{"formula": "amorphous Si3N4 with 4.3 NH2 and 4.3 NH per nm²", "case": "band of the rock of CH3 bonded to N (the 3rd highest in wavenumber of 4 such; 3 modes per cell) at the reacting site after the step N-H* + Hf(NMe2)4 → N-Hf(NMe2)3* + HNMe2, 1.2 nm² cell", "xc": "PBEsol", "remark": "not checked against measurements; one small patch, and a learned potential made the glass; the product may have lower forms", "infrared intensity (per cell, field normal to the surface) [km/mol]": 0.9}
{"formula": "transition state for diffusion of O into the Si-terminated C49-TiSi2(021) surface", "case": "axes a < c < b, the most weakly bound atom of an adsorbed layer of 4.9 O atoms/nm² (4 per cell), with the others left on the surface, between its most stable site on the surface and that up to 2.37 Å deep", "xc": "rev-vdW-DF2", "remark": "the real surface would probably be partly covered by its own adatoms", "largest displacement of a host atom (in the cell, from all its O atoms together) [Å]": 1.09, "strain energy of the host lattice (in the cell, from all its O atoms together) [eV]": 3.55}
{"formula": "w-AlN", "case": "Ca–C defect pair (Ca(Al)–C(N)), charge -1, spin 1/2, about C3v symmetry, nucleus: C with 3 Al at 1.92 Å and 1 Ca at 2.25 Å, part of the defect and with the most spin", "xc": "r²SCAN on HSE06 geometries", "net spin on the atom (in its Voronoi cell) [electrons]": 0.708}
{"formula": "Ga-Zn-O in the amorphous phase (Ga:Zn at. ratio 2:1)", "case": "O atom (bonded to 3 Ga at 1.86 to 1.88 Å) (the 3rd highest in coupling of 3 such), quenched structure 8, no defects", "xc": "HSE06 on r²SCAN geometries", "remark": "such values missed their lab check; a learned potential made the glass", "quadrupole coupling C_Q of ¹⁷O [MHz]": 5.45}
{"formula": "the reaction HfF* → Hf* + F* on Si-terminated HfSi(210) (axes b < c < a)", "xc": "optB88-vdW//rev-vdW-DF2", "remark": "the same calculation in rev-vdW-DF2 missed its lab check", "activation barrier from the adsorbed reactant [eV]": 1.44}
{"formula": "clean Rh(111) surface", "case": "N atom (bonded to O and Co) of intact adsorbed Co(CO)3(NO), surface coverage 1.01 nm⁻²", "xc": "r²SCAN on r²SCAN+rVV10 geometries", "remark": "at best metastable, as a reacted form is lower", "Bader charge of N (ground state) [e]": 0.31, "Bader charge of N (with the core hole, counting its charge) [e]": -0.29, "adsorbate's gain of Bader electrons with the core hole (which overstates the charge transfer)": 1.01}
{"formula": "HfO2", "sg": "Pca21", "case": "Y on Hf's site next to interstitial H, charge +1, spin 1/2, about C1 symmetry, nucleus: O with 3 Hf at 2.06 to 2.31 Å and 1 O at 2.36 Å, 2.36 Å from the atom with the most spin", "xc": "HSE06", "remark": "the electron may be partly the host's own", "principal ¹⁷O hyperfine value (smallest in size) [MHz]": 6.78, "principal ¹⁷O hyperfine value (middle in size) [MHz]": 7.73, "principal ¹⁷O hyperfine value (largest in size) [MHz]": -137, "core-polarization part of the isotropic ¹⁷O hyperfine coupling [MHz]": 41.4}
{"formula": "CoAl", "sg": "#221", "case": "(111) biaxial tension, equal in-plane strains, zero out-of-plane normal stress", "xc": "r2SCAN", "remark": "run without spin, though a magnetic state lies lower at the highest stress", "mean in-plane true stress (at 12% biaxial strain) [GPa]": 33.2, "mean in-plane true stress (at 14% biaxial strain) [GPa]": 35.1, "mean in-plane true stress (at 16% biaxial strain) [GPa]": 36.4, "mean in-plane true stress (at 18% biaxial strain) [GPa]": 37.0, "mean in-plane true stress (at 20% biaxial strain) [GPa]": 37.2, "mean in-plane true stress (at 22% biaxial strain) [GPa]": 36.9}
{"formula": "dimerized Si(100) (2×1) with a monolayer of H, one on each dimer atom", "case": "surface Si atom (bonded to 3 Si, and to Mn of the adsorbate; 0.1 Å above the adsorbate-free surface's top heavy atom) beside the adsorbed product of the step Si-H* + Mn(EtCp)2 → Si-Mn(EtCp)* + EtCpH, surface coverage 0.85 nm⁻²", "xc": "r²SCAN ΔSCF on r²SCAN+rVV10 geometries", "remark": "its lab check passed, but had no case like this; the product may have lower forms", "core-level Si 2p3/2 binding energy (from the vacuum level of the adsorbate-free surface, calibrated to one measured line) [eV]": 103.56, "core-level Si 2p3/2 binding-energy shift (relative to the substrate's own line) [eV]": -0.29, "initial-state part of the Si 2p3/2 shift (relative to the substrate's own line) [eV]": -0.36, "final-state (screening) part of the Si 2p3/2 shift (relative to the substrate's own line) [eV]": 0.07}
{"formula": "bixbyite In2O3", "sg": "Ia-3", "case": "Y on In's site, on the In site with 6 O neighbours at a mean 2.19 Å, net spin 1 μB at charge +1 and 0 μB at charge 0", "xc": "HSE06", "mass-weighted displacement ΔQ between the charge states (+1/0) [amu^½ Å]": 2.87, "largest displacement of an atom between the charge states (+1/0) [Å]": 0.25}
{"formula": "InGaZnO4", "sg": "#10", "case": "O–Al defect pair (O(i)–Al(Ga)), ordered cations, spin moment of 1 μB in the +1 charge state and 0 μB in the 0 charge state", "xc": "r2SCAN", "remark": "one charge would lose its carrier to a band; from an extrapolated curve; such barriers missed their lab check, and real ones can be far lower", "classical capture barrier from the configuration-coordinate curves (electron capture at charge +1) [eV]": 0.11, "Marcus capture barrier (electron capture at charge +1) [eV]": 0.25, "classical capture barrier from the configuration-coordinate curves (hole capture at charge 0) [eV]": 0.28, "Marcus capture barrier (hole capture at charge 0) [eV]": 0.32}
{"formula": "bare anatase TiO2(101)", "case": "N atom (in C8H24N4Ta; bonded to 2 C and Ta, and to Ti of the surface; one of 3 alike) of the adsorbed product of the step Ta(NMe2)5 → Ta(NMe2)4* + NMe2*, coverage 0.86 per nm²", "xc": "r²SCAN+rVV10", "remark": "the product may have lower forms", "shortest bond length N-C [Å]": 1.46, "longest bond length N-C [Å]": 1.47, "bond length N-Ta [Å]": 2.32, "bond length N-Ti (to the surface) [Å]": 2.14, "height above the adsorbate-free surface's top heavy atom [Å]": 1.4}
{"formula": "gaseous AlH2(SH)", "case": "name: dihydrido(sulfanyl)aluminium", "xc": "binary-encounter-Bethe (BEB) theory on G0W0 levels//ωB97X-D3(BJ)", "remark": "not checked against measurements", "total electron-impact ionization cross section at 12 eV [Å²]": 0.414, "total electron-impact ionization cross section at 15 eV [Å²]": 1.78, "total electron-impact ionization cross section at 20 eV [Å²]": 4.10, "total electron-impact ionization cross section at 30 eV [Å²]": 6.79, "total electron-impact ionization cross section at 50 eV [Å²]": 8.31, "total electron-impact ionization cross section at 70 eV [Å²]": 8.24}
{"formula": "α-quartz GeO2", "sg": "#152", "case": "K in an interstitial position (K(i))", "xc": "r2SCAN", "remark": "a lower state may be missing", "unpaired electrons (charge +1)": 0.0, "unpaired electrons (charge 0)": 1}
{"formula": "Ir(111) with 8.8 F per nm² on its terrace", "case": "etch step *IrF5 + *F → IrF6(g) (the Ir is an adatom, and takes F from the terrace), 1.02 nm² cell", "xc": "rev-vdW-DF2//r²SCAN+rVV10", "remark": "not checked against measurements; the open-shell product is less sure", "reaction energy (to the separated products) [eV]": 2.37, "desorption energy of the gaseous product (from its lowest adsorbed form found) [eV]": 1.80}
{"formula": "orthorhombic SrBi2Ta2O9", "sg": "#36", "case": "Li on the Sr site (Li(Sr))", "xc": "r2SCAN", "distance from the Li atom to its nearest neighbour, O (charge +1) [Å]": 2.15, "displacement of the Li atom from the lattice site (charge +1) [Å]": 0.44, "distance from the Li atom to its nearest neighbour, O (charge 0) [Å]": 2.04, "displacement of the Li atom from the lattice site (charge 0) [Å]": 0.74}